Computed values

compound	case	functional	remark	result
bare Ru(0001)	reaction HfCl4 → HfCl3* + Cl* at a full inhibitor layer of trichloro(propyl)silane (bound by Si(nPr)Cl3 → SiC3H7Cl* + 2 Cl*; 1.3 per nm²), 1.57 nm² cell	r2SCAN+rVV10	the inhibitors move aside, over an unknown barrier	r‡(Hf–Cl) for the reacting atoms 2.70 Å; r‡(Hf–Ru) for the reacting atoms 3.34 Å; r‡(Cl–Ru) for the reacting atoms 2.85 Å
clean copper (111) surface	reaction HfCpCl3 → Hf(C5H5)Cl2* + Cl* (HfCpCl3 = trichloro(cyclopentadienyl)hafnium) at a full inhibitor layer of acetylacetone (enol) (bound by Hacac → C5H7O2* + ½ H2; 2.7 per nm²), less one molecule per cell,, 1.48 nm² cell	r2SCAN+rVV10	the inhibitors move aside, over an unknown barrier	r‡(Hf–Cl) for the reacting atoms 3.02 Å; r‡(Hf–Cu) for the reacting atoms 2.75 Å; r‡(Cl–Cu) for the reacting atoms 2.42 Å